Computed values

With LAK on r2SCAN geometries, we obtain for an O atom (bonded to 2 In and 2 Zn; 2.30 Å from the defect) at an O vacancy (charge +2; the missing O was bonded to 1 In and 3 Zn; nearest metals Zn at 2.0 Å, Zn at 2.0 Å, Zn at 2.3 Å, In at 2.4 Å and In at 3.3 Å) in amorphous oxide with a metal composition of In:Ga:Zn = 1:1:2 (remark: such values missed their lab check; a learned potential made the glass; includes a lasting rearrangement of the glass) a ¹⁷O quadrupolar coupling constant C_Q of -2.07 MHz. With B2GP-PLYP-D3(BJ)//ωB97X-D3(BJ), we obtain for the electron-induced dipolar dissociation of gaseous HfCl<sub>3</sub>I into Cl⁻ and HfCl<sub>2</sub>I⁺ (remark: not checked against measurements) a thermochemical reaction threshold ΔE(0 K) of 9.29 eV. With PBEsol + transition-state theory with r2SCAN vibrations, we obtain for the Si adatom on the Si-terminated (10-11) surface of C40 NbSi<sub>2</sub> (lowest-energy displacement pattern found for the top atoms in the termination's own unit cell) (remark: the same calculation in r2SCAN missed its lab check on pure metals' adatoms; a lower path may exist; this form of the face wouldn't be stable in equilibrium) a log10 of the single-defect diffusivity transverse to [010] in cm² s⁻¹ at 300 °C of -7.6. With r2SCAN+rVV10, we obtain for B3-type ZnO with Ca at 33.3% cation-site occupancy (stress-free, Zn<sub>32</sub>Ca<sub>16</sub>O<sub>48</sub> SQS supercell, one configuration) a Bader charge of Zn (average) of 1.25 e, a Bader charge of Ca (average) of 1.52 e and a Bader charge of O (average) of -1.34 e. Calculations on Te substituting for Se in free-standing monolayer 1T-PtSe<sub>2</sub> with HSE06 (remark: a hybrid suits the metal reservoir poorly; not checked against measurements) yield a formation energy in the 0 charge state from solid Te and solid Se of 0.14 eV. Calculations on the gas-phase reaction Zn(NiPr2)2 → Zn(NiPr2) + NiPr2 with PBE0-D3(BJ) yield a R(Zn-N_LG) in the reactant, LG = leaving group of 1.804 Å, a total Wiberg-Mayer bond order to the leaving ligand of 0.53, a k<sub>rel</sub> (relaxed force constant) of the bond undergoing dissociation of 340 N/m, a net Bader charge on the leaving group in the reactant of -0.53 e and an unrelaxed electronic dissociation energy of 314 kJ mol⁻¹. With RPBE//rev-vdW-DF2, we obtain for the reaction Ti(N(CH3)2)2Cl* → Ti(N(CH3)2)Cl* + N(CH3)2* on Al-terminated γ-TiAl(110) (remark: this method puts whole depositions too far uphill; may include the slab's own magnetism) a reaction energy relative to isolated adsorbed species, without coadsorbate interactions of 0.09 eV. Calculations on cluster of 5 Ag atoms on Cu(100) (minimum-energy piled-up or vertical arrangement) with r2SCAN+rVV10 yield a min. d(Ag–Ag), intracluster of 2.76 Å, a shortest interatomic distance to Cu in the surface of 2.54 Å, a net Bader charge of the cluster of -0.18 e, a cluster net spin magnetic moment from Hirshfeld analysis of 0.0 μB and a cluster adhesion energy referenced to the unrelaxed gas-phase cluster in its supported shape (positive means bound) of 8.29 eV. With r2SCAN+rVV10, we obtain for a free-standing (011) slab of polar orthorhombic (Pca21) ZrO<sub>2</sub> with 8 cation layers (polar axis c, with 1 × (O²⁻ added on the positive face and O²⁻ taken off on the negative face) per 38 Å² cell) (remark: not checked against measurements; it may have no barrier to the lower form; only metastable) a mean cation–O bond length for 2-coordinate O on the positively polarized surface of 2.00 Å, a ⟨q<sub>Bader</sub>⟩ of O_2c at the positive polar surface of -1.26 e, a mean cation–O bond length for 3-coordinate O on the positively polarized surface of 2.14 Å and a ⟨q<sub>Bader</sub>⟩ of O_3c at the positive polar surface of -1.34 e. Calculations on the gas-phase reaction SnMe3(acac) → SnMe2(acac) + Me (acac: acetylacetonato) with PBE0-D3(BJ) yield a R(Sn-C_LG) in the reactant, LG = leaving group of 2.159 Å, a total Wiberg-Mayer bond order to the leaving ligand of 0.81, a k<sub>rel</sub> (relaxed force constant) of the bond undergoing dissociation of 201 N/m, a net Bader charge on the leaving group in the reactant of -0.42 e and an unrelaxed electronic dissociation energy of 325 kJ mol⁻¹. With optB88-vdW, we obtain for C [P63/mmc] (graphitic structure, in shear on (0001) along [2-1-10], other stresses relaxed) (remark: so low a stress is rough, and there may be a later peak) a Cauchy shear stress τ under 1.4% shear deformation of 0.05 GPa, a Cauchy shear stress τ under 3.5% shear deformation of 0.12 GPa, a Cauchy shear stress τ under 7% shear deformation of 0.20 GPa, a Cauchy shear stress τ under 8.8% shear deformation of 0.22 GPa, a Cauchy shear stress τ under 9.6% shear deformation of 0.22 GPa and a Cauchy shear stress τ under 10.5% shear deformation of 0.21 GPa. Calculations on the gas-phase dissociation nBuOH⁺ (rearranged) → CH3CH2CH2CHOH⁺ + H (parent molecule: 1-butanol) with ωB97M-V//ωB97X-D3(BJ) (remark: not checked against measurements) yield a reaction energy for dissociation at 0 K of 0.95 eV. Calculations on tetragonal (P42/nmc) Hf0.5Zr0.5O2 with Ge on 6.25% of the cation sites and uncompensated vacancies on 1.56% of the O sites (stress-free, one quasi-random Hf15Zr15Ge2O63 cell) with PBEsol (remark: the same calculation in r2SCAN+rVV10 missed its lab check; functionals disagree widely) yield an average clamped static dielectric constant of 48.3, a smallest principal static relative permittivity, strain-clamped of 21.4, an intermediate principal static dielectric constant at constant strain of 47.4 and a largest principal low-frequency dielectric constant, clamped (fixed strain) of 76.1. With ωB97M-V/SMD//B3LYP-D4 with no outer waters, we obtain for the aqueous conversion of [Ge(H3SiO4)(OH)3] (tetrahedral, singlet, ligand bound by 1 O, protonated at O ×3) to [Ge(H3SiO4)(OH)3(H2O)] (trigonal bipyramidal, singlet, ligand bound by 1 O, protonated at O ×3) (balanced by liquid water; ligand, in any protonation state: silicate) (remark: not checked against measurements) a change in standard Gibbs free energy at 25 °C of 18.5 kJ mol⁻¹. Calculations on AsH<sub>3</sub>/Ru(0001), clean surface (adsorbed as the whole molecule, 0.99 per square nanometre) with RPBE (remark: at best metastable, as a reacted form is lower in r2SCAN+rVV10) yield a shortest interfacial As-Ru bond, adsorbate As to substrate Ru of 2.47 Å. With r²SCAN, we obtain for an O atom (neighbours In at 2.17 Å (which has 5 O), In at 2.18 Å (6 O), In at 2.22 Å (5 O), In at 2.29 Å (6 O); 3.82 Å from the defect) at an O vacancy holding one H (charge 0; as H on metal; the missing O was bonded to 2 In and 1 Ga; nearest metals In at 1.9 Å, In at 2.0 Å, Ga at 2.7 Å, In at 3.4 Å and In at 3.6 Å) in a-InGaO (In:Ga = 2:1) (remark: not checked against measurements; a learned potential made the glass; it may ionize in a larger cell; this form is never the stable one in HSE06) an isotropic hyperfine interaction constant of the ¹⁷O nucleus of -56.9 MHz, a smallest-magnitude principal value of the ¹⁷O hyperfine tensor of -44.3 MHz, a principal ¹⁷O HFCC (middle in magnitude) of -44.8 MHz and a largest-magnitude principal value of the ¹⁷O hyperfine tensor of -81.6 MHz. With ωB97M-V//ωB97X-D3(BJ), we obtain for the reaction CF<sub>3</sub>CH<sub>2</sub>CH<sub>3</sub>⁺(g) → CF<sub>3</sub>⁺(g) + C<sub>2</sub>H<sub>5</sub>(g) (parent molecule: 1,1,1-trifluoropropane) (remark: not checked against measurements) a reaction energy for dissociation at 0 K of 1.77 eV. With r2SCAN+rVV10, we obtain for a Si atom (in Cl5Si2; bonded to 2 Cl and Si, and to 2 O of the surface) of the adsorbed product of the step O-H* + Si2Cl6 → O-Si(SiCl3)Cl2* + HCl (SiCl3 = trichlorosilyl) on hydroxylated m-HfO<sub>2</sub>(-111) with terminal and bridging OH coverages of 2.3 and 2.3 nm⁻² (adsorbed at an areal density of 0.76/nm²) (remark: the product may have lower forms) a shortest Si–Cl bond length of 2.22 Å, a d<sub>max</sub>(Si–Cl) of 2.24 Å, a bonded Si–Si distance of 2.35 Å, a distance from Si to the nearest surface O atom of 1.64 Å, a Si-O bond length to surface (max) of 1.76 Å and a Δz above the uppermost heavy atom of the adsorbate-free surface of 0.6 Å. Calculations on the gas-phase dissociative ionization e⁻ + Hacac → CH3CCHC(O)CH3⁺ + OH + 2 e⁻ (parent molecule: acetylacetone (enol)) with B2GP-PLYP-D3(BJ)//ωB97X-D3(BJ) (remark: this method's mean absolute error is over its lab check's limit) yield a thermochemical reaction threshold ΔE(0 K) of 12.56 eV. Calculations on the reaction Mo(CH2CHCH2)Cp(CO)2* → Mo(cyclo[CCHCHCHCH])(CH2CHCH2)(CO)2* + H* on Mo(321) with rev-vdW-DF2 (remark: this method puts whole depositions too far uphill) yield a reaction energy relative to isolated adsorbed species, without coadsorbate interactions of -0.91 eV. With rev-vdW-DF2, we obtain for Co(Me-amd)2 adsorbed on Co/Si-terminated CoSi(100) precovered with 6.4 Cl per nm² (1.56 nm² cell, Me-amd: N,N'-dimethylacetamidinate) a nearest-neighbour Co_ads–Si_surf distance of 2.27 Å, a shortest Co-Co bond length at the adsorbate/surface interface of 2.43 Å, a nearest-neighbour N_ads–Co_surf distance of 1.94 Å, a nearest-neighbour N_ads–Si_surf distance of 1.87 Å, a longest Co-N bond length in the adsorbate of 2.10 Å and a longest C-N bond length in the adsorbate of 1.48 Å. With dielectric-dependent range-separated hybrid r2SCAN, we obtain for Sn on Ge's site in free-standing monolayer GeS (puckered) (remark: the defect holds the carrier little better than the perfect sheet does; such values missed their lab check) a (0/-) thermodynamic transition level above the valence band edge of 3.28 eV, a (0/-) thermodynamic transition level below the conduction band edge of 0.18 eV, a CTL (0/-1) w.r.t. vacuum of -2.87 eV, a (-/2-) thermodynamic transition level above the valence band edge of 3.45 eV, a (-/2-) thermodynamic transition level below the conduction band edge of 0.01 eV and a CTL (-1/-2) w.r.t. vacuum of -2.69 eV. With LAK on r2SCAN geometries, we obtain for an O atom (bonded to 2 In and 2 Zn; 2.95 Å from the defect) at an O vacancy (charge 0; the missing O was bonded to 2 Ga and 1 Zn; nearest metals Ga at 1.4 Å, Ga at 1.7 Å, Zn at 2.0 Å, Zn at 3.0 Å and In at 3.2 Å) in amorphous oxide with a metal composition of In:Ga:Zn = 2:1:2 (remark: such values missed their lab check; a learned potential made the glass) a ¹⁷O quadrupolar coupling constant C_Q of -3.29 MHz. Calculations on a surface Si atom (bonded to 3 Si, and to Cl of the adsorbate; 1.5 Å below the adsorbate-free surface's top heavy atom) beside reacted BCl3 (split into BCl2F (with F from the slab, with no bond to the surface) and Cl (on Si)) on fluorine-passivated Si(100)-2×1 surface with a single F on every dimer atom (adsorbed at an areal density of 0.85/nm²) with PBEsol ΔSCF on r2SCAN+rVV10 geometries (remark: its lab check passed, but had no case like this; other products may be lower) yield a BE(Si 2p3/2) relative to E<sub>vac</sub> of the surface prior to adsorption (single-line experimental calibration) of 106.41 eV and an E<sub>B</sub>(Si 2p3/2) − E<sub>B</sub>(substrate Si 2p3/2) of 0.78 eV. Calculations on an ordered monolayer of the phosphonic acid C12H27O3P (R-PO(OH)2 → RPO3* + H2, R = dodecyl) on bare W(110) surface (packing density 4.72 molecules/nm², 1 per supercell) with r2SCAN+rVV10 on rev-vdW-DF2 geometries (remark: this kind of calculation missed its lab check; such changes were mostly too negative) yield a work function change upon coating of -1.76 eV. With PBEsol ΔSCF on r2SCAN+rVV10 geometries, we obtain for an O atom (in C4H12HfO4; bonded to C and Hf, and to Si of the surface) of reacted Hf(OMe)4 (turned into C4H12FHfO4 (with F from the slab, on Si)) on β-Si3N4(0001) with 6.0 F and 6.0 NH per nm² (adsorbed at an areal density of 0.67/nm²) (remark: not checked against measurements; other products may be lower) an O 1s binding energy shift relative to O bonded to C and Hf in gas-phase Hf(OMe)4 of 1.25 eV. With CCSD(T)//ωB97X-D3(BJ), we obtain for the gas-phase dissociative electron attachment e⁻ + SbBr2(NH2) → SbBr2⁻ + NH2 (remark: not checked against measurements; a ground state's spin is unsure) a thermochemical reaction threshold ΔE(0 K) of 0.82 eV. With r²SCAN, we obtain for an O atom (bonded to 3 Ga; 2.70 Å from the defect) at interstitial H (charge -1; as H on metal; nearest metals Ga at 1.5 Å, Ga at 2.5 Å, In at 2.5 Å, Ga at 3.0 Å and Ga at 3.2 Å) in amorphous In-Ga oxide (In:Ga = 1:5) (remark: such values missed their lab check; a learned potential made the glass; usually not the lowest form at this charge; includes a lasting rearrangement of the glass) a ¹⁷O quadrupolar coupling constant C_Q of 4.09 MHz and a quadrupolar asymmetry parameter η<sub>Q</sub> of 0.67. Calculations on gaseous SiCl3CH3 (10 Pa in N<sub>2</sub> carrier gas at 100 Pa) with unimolecular rate theory on r2SCAN-D4//PBE0-D3(BJ) (remark: the same calculation in ωB97M-V missed its lab check on main-group rates) yield a log10(k<sub>tot</sub>/s⁻¹) for one-step unimolecular decomposition at 100 °C of -31.6, a log10(k<sub>tot</sub>/s⁻¹) for one-step unimolecular decomposition at 200 °C of -21.2, a log10(k<sub>tot</sub>/s⁻¹) for one-step unimolecular decomposition at 300 °C of -14.3, a log10(k<sub>tot</sub>/s⁻¹) for one-step unimolecular decomposition at 400 °C of -9.5 and a temperature at which the total single-step unimolecular decomposition rate constant reaches 0.01 s⁻¹ of 685 °C. Calculations on an O atom (bonded to 2 Ga and 1 Zn; 3.20 Å from the defect) at interstitial H (charge -1; as a hydroxyl; nearest metals Zn at 2.5 Å, Zn at 2.5 Å, Ga at 2.7 Å, In at 2.9 Å and Ga at 3.0 Å) in amorphous InGaZnO4 with HSE06 on r2SCAN geometries (remark: such values missed their lab check; a learned potential made the glass; it may ionize in a larger cell; metals trap two of the electrons, and in HSE06 such forms are almost never as stable as charge +1) yield a ¹⁷O quadrupolar coupling constant C_Q of 5.24 MHz. Calculations on the gas-phase dissociation GaCl3(OH2) → GaCl2(OH2) + Cl with B2GP-PLYP-D3(BJ)//ωB97X-D3(BJ) (remark: not checked against measurements) yield a 0 K bond dissociation energy of 4.32 eV. Calculations on the platinum boride Pt<sub>2</sub>B [P6<sub>3</sub>/mmc] (cell and coordinates from the r²SCAN meta-GGA) with HSE06 + Boltzmann transport with a constant relaxation time (remark: the same calculation in r2SCAN missed its lab check on Hall coefficients for a constant mean free path; the lattice has imaginary phonons at 295 K in one or more functionals) yield an ordinary R<sub>H</sub> (B ∥ a, B → 0, 295 K) of 0.235 ×10⁻¹⁰ m³/C, an ordinary weak-field Hall coefficient at 295 K with the field along the c axis (negative for electron-like carriers) of 1.60 ×10⁻¹⁰ m³/C and a direction-averaged initial slope dρ_H/dB of the ordinary Hall resistivity at 295 K (negative if electron-like) of 0.689 ×10⁻¹⁰ m³/C.